Simulation summary

corundum (Al2O3), nearest-neighbor C(Al)–O(i) pair, charge 0, spin 1/2, about C1 symmetry, nucleus: O with 1 C at 1.32 Å and 2 Al at 1.93 to 1.98 Å, 3.45 Å from the atom with the most spin by DD-PBE0 on HSE06 geometries (remark: this charge is never the stable one; the sign means little, as η is near 1) => C_Q(¹⁷O) 8.20 MHz
gas-phase reaction BiH2(iBu) → BiH2 + iBu by a collision-limit estimate on PBE0-D3(BJ) (remark: not checked against measurements) => upper-limit estimate of log10(k_∞ / s⁻¹) at T = 200 °C -2.1, upper-limit estimate of log10(k_∞ / s⁻¹) at T = 300 °C 1.5, upper-limit estimate of log10(k_∞ / s⁻¹) at T = 400 °C 4.1
amorphous InGaZnO4 (cooled at 270 K/ps), Zn atom (bonded to 2 O and 2 H; to 3 O without the defect; 1.61 Å from the defect) at an O vacancy holding two H (charge 0; as two H on metals; the missing O was bonded to 3 Zn; nearest metals Zn at 1.6 Å, Zn at 2.1 Å, Zn at 2.3 Å, Zn at 3.1 Å and In at 3.7 Å) by DFT-r2SCAN (remark: not checked against measurements; a learned potential made the glass; with the core hole its sign may differ) => Zn 1s binding energy shift without final-state effects, relative to the Zn average in the defect-free film 1.05 eV, Zn 1s binding energy shift in the initial-state approximation, relative to the same atom without the defect 0.46 eV
Ca + Mn system (two neutral atoms in free space), most stable electronic state found by scalar-relativistic r²SCAN => highest occupied molecular orbital energy at a separation of 0.2 Å -4.16 eV, highest occupied molecular orbital energy at a separation of 0.25 Å -4.02 eV, highest occupied molecular orbital energy at a separation of 0.3 Å -2.90 eV, highest occupied molecular orbital energy at a separation of 0.35 Å -2.83 eV, highest occupied molecular orbital energy at a separation of 0.4 Å -2.63 eV, highest occupied molecular orbital energy at a separation of 0.45 Å -2.43 eV
β-Ga2O3 (space group C2/m), Al on Ga's site next to Si on Ga's site, charge +1, on the Ga site with 6 O at 1.94 to 2.07 Å and the Ga site with 4 O at 1.84 to 1.87 Å, atom: Si with 4 O at 1.65 to 1.66 Å, part of the defect by DFT-r2SCAN => Si Bader charge q (ground state) 3.20 e
otherwise clean Si(001)-2×1, with one C atom in the nearest like top site that isn't bonded to the site, reaction GeH3* → GeH2* + H* (decomposition of an adsorbed fragment; the group's H moves to a surface Si atom that is three or more bonds from its site, and its Ge atom bonds to a surface Si atom that is bonded to its site) at the two atoms of one dimer (Si-GeH3 and Si-H), 2.36 nm² cell by r²SCAN+rVV10 (remark: not checked against measurements; a bare dimer is flat rather than buckled in some state) => energy of the products relative to the reactants -0.09 eV, reaction energy to the product, at the best site found -0.98 eV
otherwise H-covered Si(001)-2×1 with rebonded SB steps, reaction Si3H8(g) → Si2H5* + SiH3* (dissociative adsorption) at the two atoms of the upper terrace's last dimer (bare Si and bare Si), 4.73 nm² cell by transition-state theory on r²SCAN+rVV10 (remark: this method missed its lab check on barriers) => log10 of the reaction rate per free site in s⁻¹ from the gas at 1 Torr and 400 °C -0.1, log10 of the reaction rate per free site in s⁻¹ from the gas at 1 Torr and 600 °C 0.1, log10 of the reaction rate per free site in s⁻¹ from the gas at 1 Torr and 800 °C 0.3, log10 of the reaction rate per free site in s⁻¹ from the gas at 1 Torr and 1000 °C 0.4, log10(k/s⁻¹) from the adsorbed state at 400 °C 8.6, log10(k/s⁻¹) from the adsorbed state at 600 °C 9.4
dissociation of adsorbed HCOOH into adsorbed CHOH and O on Ru(0001) by rev-vdW-DF2 (remark: not checked against measurements) => energy change of the surface reaction, each species adsorbed on its own -0.61 eV
amorphous SiBCN with 8% H (modelled as Si28B24N54C8H10), reaction B-C + H2O → B-OH + H-C of one molecule with one B-C bond, at one 1.64 Å bond picked for a low transition state and for a low product, with the attacked B bonded to 1 N and 2 C, and the leaving C to 2 B and 2 Si at angles of 91°, 117° and 121° to the bond by rev-vdW-DF2 on r²SCAN+rVV10 geometries (remark: the same calculation in r2SCAN+rVV10 missed its lab check on reaction energies; the glass is a bond-switching model; this glass's gap and easiest reactions may be those of defects; the molecule splits at another bond first) => E(product) − E(empty glass) − E(free molecule) -2.27 eV
Si dangling bond (backed by two Si and one O) with added F near the interface of HfO2/SiO2 on Si(001), 0.5 Å above the lower Si(001)/SiO2 interface, in the Si, interface 4 by DFT-r2SCAN (remark: one site in one model; the site was built around H, so may be tight; a lower structure may be missing; not checked against measurements) => binding energy of F relative to a free F atom (positive if bound), charge state 0 before and after binding 6.36 eV, BE relative to gas-phase atomic F (E_F − E_V = 0 in Si, positive = favorable binding) 6.36 eV, binding energy relative to an isolated F atom with the Fermi level at Si midgap (positive = bound) 6.36 eV, fluorine binding energy referenced to the free atom for a Fermi level at the silicon conduction band edge (positive when bound) 6.36 eV
reaction SiH3OCH(CH2N(CH3)2)(CH3)* → dmap* + SiH3* on Ni/Si-terminated NiSi(010) (axes b < a < c), dmap: 1-dimethylamino-2-propoxide by harmonic transition-state theory on r²SCAN+rVV10//rev-vdW-DF2 (remark: the same calculation in rev-vdW-DF2 missed its lab check on barriers; the saddle has no imaginary mode on a rigid slab; the barrier may be too low, as DFT didn't follow the whole path; it probably has a faster way to split) => log10 of the forward rate constant in s⁻¹ at 200 °C 11.8, log10 of the forward rate constant in s⁻¹ at 300 °C 11.9, log10 of the forward rate constant in s⁻¹ at 400 °C 12.1, log10 of the reaction probability per gas-surface collision at 300 °C 0.0
RuO2(110)-supported Mo_3 cluster (bare support), minimum-energy configuration found, non-reacted with the surface by DFT-PBEsol (remark: the same calculation in r2SCAN+rVV10 missed its lab check; rests on an intact structure that is metastable against reacting with the surface; the slab's magnetism may be an artefact) => formation energy per atom relative to the bulk metal 0.77 eV, mean adsorption energy per atom relative to free atoms (positive = exothermic) 6.35 eV